First-principles data

* SrSnN2 (I-42d, #122): DFT (r2SCAN) in-plane electron effective mass m*_ab 0.30 m0, electron effective mass along [001] 0.22 m0
* CsRb2Mg2Cl7 (I4/mmm, #139): r2SCAN+rVV10 in-plane electron effective mass m*_ab 0.40 m0, electron effective mass along [001] 0.58 m0
* C5H11MnNO6 (Cc): r2SCAN+U+rVV10 electron effective mass along a direction 24° from the reciprocal axis c* 7.0 m0, electron effective mass along b 14 m0, conduction-band effective mass at 2° from [10−1] 14 m0
* Rb2Pa2Te5 (Cmce, #64): r2SCAN+rVV10 electron effective mass along b 0.79 m0, electron effective mass along [001] 1.5 m0, m_e*[100] 39 m0
* RbBaZnF6 (Imma): DFT (r2SCAN) electron effective mass along [001] 16 m0, electron effective mass along b 35 m0
* Ti3VSb2(PO4)6 (R3, #146): r2SCAN+U electron effective mass along [001] 40 m0
* C12H9NO3S2 (P-1): r2SCAN+rVV10 conduction-band effective mass at 15° from [110] 2.8 m0, conduction-band effective mass at 14° from [1−10] 6.1 m0, electron effective mass along a direction 8° from the reciprocal axis c* 22 m0
* La5O4(TeO3)2Br3 (C2/m, #12): DFT (r2SCAN) electron effective mass along b 0.54 m0, electron effective mass along a direction 2° from the reciprocal axis c* 2.3 m0
* Ba2OSe (Cmc21, #36): r2SCAN+rVV10 m_e*[100] 0.39 m0, electron effective mass along b 0.50 m0, electron effective mass along [001] 0.61 m0
* Sc6PoO12 (R-3, #148): DFT (r2SCAN) in-plane electron effective mass m*_ab 4.0 m0, electron effective mass along [001] 8.0 m0
* Sr6Au2N3Cl (P-3m1, #164): DFT (r2SCAN) in-plane electron effective mass m*_ab 0.24 m0, electron effective mass along [001] 13 m0
* K2BiInO4 (P2/m, #10): DFT (r2SCAN) electron effective mass along b 0.42 m0, effective electron mass at 2° to the a direction 0.45 m0, electron effective mass along a direction 2° from the reciprocal axis c* 1.6 m0
* α-calcium zinc phosphate: DFT (r2SCAN) effective electron mass at 33° to the a direction 0.49 m0, electron effective mass m_e* (38° off the b-axis) 0.54 m0, electron effective mass along a direction 13° from the reciprocal axis c* 0.59 m0
* C5H4ClNO2 (P21/c, #14): r2SCAN+rVV10 conduction-band effective mass at 24° from [101] 2.2 m0, electron effective mass along b 12 m0, conduction-band effective mass along the [10−1] axis 16 m0
* KPb2Br5 (I4/mcm, #140): r2SCAN+rVV10 in-plane electron effective mass m*_ab 0.37 m0, electron effective mass along [001] 12 m0
* RbMgZnBr5 (C2/c, #15): r2SCAN+rVV10 electron effective mass along a direction 6° from the reciprocal axis c* 0.33 m0, electron effective mass along b 0.34 m0, effective electron mass at 6° to the a direction 0.39 m0